formula  system  functional  remark  result
Si-C scission of SiF3-CH2OH by HF2⁻ in water, modelling a low-k film before or after plasma exposure  3 additional explicit water molecules, 1 M etchant, associative mechanism  r2SCAN-D4/SMD//B3LYP-D4  this method missed its lab check; no saddle was found, so a constrained structure stands in for it; in ωB97M-V/SMD it lies below a neighboring minimum, so is no barrier from that side  first transition-state free energy referenced to the reactants at infinite separation (silicon–fluorine bond formation, 25 °C) 18.3 kJ/mol
aqueous HF/H3O⁺ cleavage of the Ge–Ge bond in GeH(GeH3)2–GeH3, a cluster model for germanium  3 additional explicit waters, 1 M preassociated etchant, dissociative mechanism  ωB97M-V/C-PCM//B3LYP-D4  this method missed its lab check  Gibbs energy of the first transition state relative to the separated reactants (Ge-Ge breaks and 2 H transfers, 25 °C) 201.5 kJ/mol; Gibbs energy of the reaction intermediate referenced to the infinitely separated reactants (after bond scission, with no group in its place, 25 °C) 161.3 kJ/mol; Gibbs energy ΔG of the post-reactive complex relative to the reactants at infinite separation (25 °C) 48.7 kJ/mol
the aqueous cleavage of the Ge-O bond of Ge(OH)F2-OGe(OH)3 (a cluster model of GeO2) by HF2⁻  3 further explicit waters, etchant at 1 mol/L, associative path  ωB97M-V/C-PCM//B3LYP-D4  this method missed its lab check; no saddle was found, so a constrained structure stands in for it  first transition-state free energy referenced to the reactants at infinite separation (germanium–oxygen bond formation, 25 °C) 5.7 kJ/mol
wet chemical oxidation of the Si-Ge bond in SiGe (cluster model Si(OH)3-Ge(SiH3)3) by aqueous H2O2  with 3 extra water molecules treated explicitly, 1 mol L⁻¹ etchant, oxidation via a multistep mechanism  ωB97M-V/C-PCM//B3LYP-D4  this method missed its lab check; in ωB97M-V/SMD it lies below a neighboring minimum, so is no barrier from that side  relative Gibbs energy of TS1 (Si-O bond forming and H transfer, 25 °C, separated reactants taken as zero) 71.9 kJ/mol
HF2⁻ attack on a Ti(OH)3-OTi(OH)3 cluster representing TiO2 with Ti–O bond rupture in aqueous medium  3 extra explicit H2O, [etchant] = 1 M, incoming ligand coordinates to the metal first  r2SCAN-D4/SMD//B3LYP-D4  this method missed its lab check; includes the metal's uptake of water; the metal may hold too few waters; forms with a further bridge, which can be much lower, were left out  first transition-state free energy referenced to the reactants at infinite separation (titanium–fluorine bond formation, 25 °C) -3.9 kJ/mol; free energy of the second transition state (formation of the Ti–F bond) relative to the isolated reactants at 25 °C -21.5 kJ/mol; ΔG(TS3, Ti–O cleavage) vs. separated reactants at 25 °C -18.0 kJ/mol
aqueous reaction GeF3-NHGe(OH)3 + F⁻ (Ge–N cleavage, cluster model of an oxidized Ge nitride surface)  3 additional explicit water molecules, 1 M etchant, associative mechanism  PBE0-D3(BJ)/SMD//B3LYP-D4  this method missed its lab check  first transition-state free energy referenced to the reactants at infinite separation (germanium–fluorine bond formation, 25 °C) 15.1 kJ/mol; ΔG of the first intermediate (adduct) vs. separated reactants at 25 °C -45.9 kJ/mol; free energy of the second transition state (formation of the Ge–O bond) relative to the isolated reactants at 25 °C -26.5 kJ/mol; second-intermediate free energy referenced to the free reactants (adduct, 25 °C) -40.2 kJ/mol; free energy at 25 °C of the third activated complex (3 hydrogen transfers) with the separated reactants taken as zero -24.7 kJ/mol; G(INT3, adduct) − G(separated reactants) at 25 °C -87.5 kJ/mol
Si–H oxidation in Si(SiH3)2(OH)–H (Si cluster model) by H2O2(aq)  with 3 extra water molecules treated explicitly, 1 mol L⁻¹ etchant, oxidation via a multistep mechanism  DLPNO-CCSD(T)/CBS//B3LYP-D4 plus ωB97M-V/SMD solvation  this method missed its lab check; in ωB97M-V/SMD it lies below a neighboring minimum, so is no barrier from that side  relative Gibbs energy of TS1 (Si-O bond forming and H transfer, 25 °C, separated reactants taken as zero) 80.8 kJ/mol
hydrolysis of the Si–O bond in the SiGe cluster model SiH(GeH3)2-OH by H2O in aqueous solution  model with 3 extra explicit waters, reacting associatively in pure water  r2SCAN-D4/SMD//B3LYP-D4  this method missed its lab check; in ωB97M-V/SMD it lies below a neighboring minimum, so is no barrier from that side  ΔG‡(TS1) relative to separated reactants (Si–O formation + 2 H transfers, 25 °C) 67.9 kJ/mol; G_rel of the second TS (Si–O bond rupture with 2 H transfers, 25 °C, isolated reactants = 0) 68.2 kJ/mol
Si-H bond cleavage in SiH(GeH3)2-H (SiGe cluster model) by aqueous NH2O⁻  3 additional explicit water molecules, 1 M etchant, associative mechanism  LC-ωPBE-D3(BJ)/SMD//B3LYP-D4  this method missed its lab check; no saddle was found, so a constrained structure stands in for it  first transition-state free energy referenced to the reactants at infinite separation (silicon–oxygen bond formation, 25 °C) 28.1 kJ/mol
Ge-Ge bond cleavage by F⁻ in the germanium cluster model GeH2(GeH3)-GeH3 in water  direct mechanism with no adduct intermediate, 2 additional explicit waters, etchant concentration 1 mol/L  ωB97M-V/C-PCM//B3LYP-D4  this method missed its lab check; no saddle was found, so a constrained structure stands in for it; in ωB97M-V/SMD it lies below a neighboring minimum, so is no barrier from that side  Gibbs free energy of the first transition state (Ge-F bond formation and Ge-Ge bond cleavage) relative to the separated reactants at 25 °C 118.3 kJ/mol
OH⁻ attack on a SiF3-Ge(GeH3)3 cluster representing SiGe with Si–Ge bond rupture in aqueous medium  3 additional explicit water molecules, 1 M etchant, associative mechanism  PBE0-D3(BJ)/SMD//B3LYP-D4  this method missed its lab check; no saddle was found, so a constrained structure stands in for it  relative Gibbs energy of TS1 (Si-O bond forming and H transfer, 25 °C, separated reactants taken as zero) 41.0 kJ/mol
wet-etch reaction in which aqueous OH⁻ breaks the Si-Si bond of silicon modeled as a Si(SiH3)F2-SiH3 cluster  1 explicit waters beyond the reactants, c(etchant) = 1 mol/L, associative  PBE0-D3(BJ)/SMD//B3LYP-D4  this method missed its lab check; no saddle was found, so a constrained structure stands in for it; in ωB97M-V/SMD it lies below a neighboring minimum, so is no barrier from that side; with so few waters the separated reactants lie too high, so the etchant seems too reactive  relative Gibbs energy of TS1 (Si-O bond forming and H transfer, 25 °C, separated reactants taken as zero) 29.4 kJ/mol
aqueous cleavage of the In-O bond of In(OH)2(H2O)-OZn(OH)(H2O)2 (a cluster model of an oxide of In, Ga, Zn or Sn, such as IGZO or ITO) by oxalic acid  3 extra explicit H2O, [etchant] = 1 M, incoming ligand coordinates to the metal first  ωB97M-V/SMD//B3LYP-D4  this method missed its lab check; includes the metal's uptake of water; the metal may hold too few waters; forms with a further bridge, which can be much lower, were left out  first transition-state free energy referenced to the reactants at infinite separation (indium–oxygen bond formation, 25 °C) -73.0 kJ/mol; G(first intermediate) − G(separated reactants) at 25 °C (intermediate with the bond intact and a new non-water group on the metal) -100.1 kJ/mol; free energy of the second transition state (formation of the In–O bond) relative to the isolated reactants at 25 °C -93.4 kJ/mol; Gibbs energy of the 2nd intermediate with respect to the infinitely separated reactants at 25 °C (bond retained, new group other than water coordinated to the metal) -124.9 kJ/mol; Gibbs energy ΔG at 25 °C of transition state 3 (indium–oxygen bond cleavage accompanied by hydrogen transfer) referenced to infinitely separated reactants -73.5 kJ/mol
aqueous cleavage of the Si-Sb bond of SiH2(OH)-SbH2 (a cluster model of antimony-doped silicon) by F⁻ with NH4⁺  microsolvated by 3 additional H2O, c(preassociated etchant) = 1 mol/L, associative path  ωB97M-V/SMD//B3LYP-D4  this method missed its lab check; the vibrations don't confirm a saddle  first transition-state free energy referenced to the reactants at infinite separation (silicon–fluorine bond formation, 25 °C) 40.2 kJ/mol
wet chemical oxidation of the In-N bond in InN (cluster model InCl2(H2O)-NH2) by aqueous Br2  with 3 extra water molecules treated explicitly, 1 mol L⁻¹ etchant, oxidation via a multistep mechanism  ωB97M-V/SMD//B3LYP-D4  this method missed its lab check; no saddle was found, so a constrained structure stands in for it; includes the metal's uptake of water; the metal may hold too few waters  first transition-state free energy referenced to the reactants at infinite separation (nitrogen–bromine bond formation, 25 °C) 69.8 kJ/mol; Gibbs energy change from the separated reactants to transition state 2 (Br–Br bond scission) at 25 °C 6.9 kJ/mol
Si–H hydrolysis step for Si(SiH3)(OH)2-H in water, facilitated by H3PO4 (silicon cluster model)  3 additional explicit water molecules, 1 M etchant, associative mechanism  LC-ωPBE-D3(BJ)/SMD//B3LYP-D4  this method missed its lab check; in ωB97M-V/SMD it lies below a neighboring minimum, so is no barrier from that side  relative Gibbs energy of TS1 (Si-O bond forming and H transfer, 25 °C, separated reactants taken as zero) 81.9 kJ/mol